Task: estimate the HSE06 result for the complex formed by beryllium substituting for aluminum and a nitrogen vacancy in 2H-aluminium nitride (charge +1, spin 1/2, about Cs symmetry, nucleus: Al with 3 N at 1.84 to 1.85 Å, with the most spin, mean of 2 alike) (remark: the isotropic part lacks core polarization).
Answer: isotropic component of the aluminum-27 hyperfine interaction 91.7 MHz and ²⁷Al anisotropic hyperfine constant b (A∥ = a + 2b) 15.6 MHz

Q: What does PW6B95-D3(BJ)//ωB97X-D3(BJ) give for the protonolysis reaction W(OH)F5(g) + H2O(g) → W(OH)2F4(g) + HF(g) (remark: the same calculation in ωB97M-V missed its lab check on transition metals' reaction enthalpies)?
A: The ΔH$_{r}$(T = 298 K) is 19.7 kJ/mol.

Task: estimate the PBEsol on r2SCAN+rVV10 geometries result for a freestanding ($\bar{1}$11)-oriented monoclinic Hf$_{0.5}$Zr$_{0.5}$O$_{2}$ (P21/c) thin film with a thickness of 6 cation layers (Hf/Zr alternating planes, non-passivated, 1 Mg_Hf and 1 V_O in each 44 Å² cell, dopants placed in the outermost cation layer) (remark: not checked against measurements).
Answer: solution energy of magnesium for host + rock-salt MgO → Mg-doped host + monoclinic HfO$_{2}$ 0.266 eV per Mg and change in vacuum-level discontinuity on dopant incorporation (surface near the dopants minus remote surface) -0.25 eV

Q: What does r2SCAN give for a Zn atom (bonded to 4 O; 3.65 Å from the defect) at an O vacancy (charge +2; the missing O was bonded to 1 Ga and 3 Zn; nearest metals Zn at 2.2 Å, Zn at 2.4 Å, Zn at 2.8 Å, Ga at 2.9 Å and Ga at 3.1 Å) in amorphous Ga-Zn oxide (Ga:Zn = 1:5) (remark: not checked against measurements; a learned potential made the glass; includes a lasting rearrangement of the glass; without the cell's charged background, about 0.2 eV higher per unit of positive charge; with the core hole its sign may differ)?
A: The initial-state Zn 1s binding energy relative to the average for zinc in the defect-free film is 0.21 eV and the Zn 1s binding energy shift without final-state effects, relative to the same atom in the absence of the defect is 0.46 eV.

Task: estimate the r2SCAN+rVV10 with HSE06 band edges result for interstitial F in Ge4SeS3 (space group P-1) (an ordered alloy, in the growth that favours it most, with chemical potentials relative to the elements of -3.34 eV for F) (remark: a lower state may be missing; not checked against measurements).
Answer: defect formation energy of the +1 charge state for E$_{F}$ at the valence band edge 0.16 eV, defect formation energy of the 0 charge state for E$_{F}$ at the valence band edge 1.24 eV, defect formation energy of the -1 charge state for E$_{F}$ at the valence band edge 1.94 eV and defect formation energy E^f for a mid-gap Fermi level 0.96 eV

Task: estimate the r2SCAN result for an O atom (of a hydroxyl; neighbours In at 2.20 Å (which has 6 O), In at 2.22 Å (6 O), In at 2.37 Å (6 O); H at 1.020 Å; 1.02 Å from the defect) at interstitial H (charge -1; as a hydroxyl; nearest metals In at 2.5 Å, In at 2.5 Å, In at 2.7 Å, Zn at 2.8 Å and In at 2.9 Å) in In-Zn-O in the amorphous phase (In:Zn at. ratio 1:1) (remark: not checked against measurements; a learned potential made the glass; it may ionize in a larger cell; metals trap two of the electrons, and in HSE06 such forms are almost never as stable as charge +1; without the cell's charged background, about 0.2 eV higher per unit of positive charge; with the core hole its sign may differ).
Answer: initial-state O 1s binding energy relative to the average for oxygen in the defect-free film 0.37 eV and O 1s binding energy shift without final-state effects, relative to the same atom in the absence of the defect 0.55 eV

Task: estimate the r2SCAN+rVV10 result for the etch step Br(g) → Br (on its neighbour Si), with the surface's Si-Si parted (the first reaction of Br• near the Si-Si chain bond of (*Si)(*SiF)2SiF) on Si(110), with one F on each top Si atom (1.25 nm² cell).
Answer: length of the Si–Br bond formed in the reaction, in the product geometry 2.20 angstrom

Q: What does HSE06 + transition-state theory with r2SCAN prefactors give for interstitial H in amorphous In-Hf-Zn oxide (In:Hf:Zn = 3:1:2) (145-atom sample no. 5) (remark: a learned potential made the glass; the activation energy is too high, to judge by measurements on In-Ga-Zn oxides)?
A: The log10 of the defect diffusion coefficient in cm²/s at 100 °C, with the Fermi level at the CBM and trapping at charge -1 is -18.4, the log10 of the defect diffusion coefficient in cm²/s at 200 °C, with the Fermi level at the CBM and trapping at charge -1 is -14.9, the log10 of the defect diffusion coefficient in cm²/s at 300 °C, with the Fermi level at the CBM and trapping at charge -1 is -12.6 and the log10 of the defect diffusion coefficient in cm²/s at 400 °C, with the Fermi level at the CBM and trapping at charge -1 is -11.0.